compound, symmetry, case, theory, net moment change per monovacancy (ΔM_vac) [μB]
orthorhombic Au3Sr2Ba2, #63, V_Sr⁰ center, r²SCAN, 0.00